First-principles data

amorphous indium zinc oxide with an atomic In:Zn ratio of 2:1, O atom (bonded to 2 In and 2 Zn; 2.79 Å from the defect) at interstitial H (charge -1; as a hydroxyl; nearest metals Zn at 2.4 Å, In at 2.6 Å, In at 2.7 Å, Zn at 2.8 Å and In at 2.9 Å); HSE06 on r²SCAN geometries (remark: such values missed their lab check; a learned potential made the glass; it may ionize in a larger cell; metals trap two of the electrons, and in HSE06 such forms are almost never as stable as charge +1; includes a lasting rearrangement of the glass); ¹⁷O QCC (C_Q): 3.77 MHz
amorphous In-Zn oxide (In:Zn = 1:2), O atom (bonded to 2 In and 1 Zn; to 3 In and 2 Zn without the defect; 3.47 Å from the defect) at an O vacancy holding one H (charge +1; as H on metal; the missing O was bonded to 3 In and 2 Zn; nearest metals Zn at 1.9 Å, In at 2.1 Å, In at 2.5 Å, In at 2.7 Å and Zn at 2.7 Å); LAK on r²SCAN geometries (remark: such values missed their lab check; a learned potential made the glass); ¹⁷O QCC (C_Q): 2.32 MHz
amorphous indium gallium zinc oxide with an atomic ratio of In:Ga:Zn = 2:3:1, O atom (bonded to 1 In and 2 Ga; 3.40 Å from the defect) at an O vacancy holding one H (charge -1; as H on metal; the missing O was bonded to 1 In, 2 Ga and 1 Zn; nearest metals In at 1.6 Å, Ga at 2.0 Å, Ga at 2.1 Å, Zn at 2.7 Å and Ga at 3.5 Å); LAK on r²SCAN geometries (remark: such values missed their lab check; a learned potential made the glass; it may ionize in a larger cell; metals trap two of the electrons, and in HSE06 such forms are almost never as stable as charge +1); ¹⁷O QCC (C_Q): 4.42 MHz
amorphous indium gallium zinc oxide with an atomic ratio of In:Ga:Zn = 1:2:1, O atom (bonded to 2 Ga and 1 Zn at 1.85 to 1.97 Å), melt-quench model no. 6, without defects; DFT-r2SCAN (remark: such values missed their lab check; a learned potential made the glass); ¹⁷O QCC (C_Q): 5.50 MHz; quadrupolar asymmetry: 0.46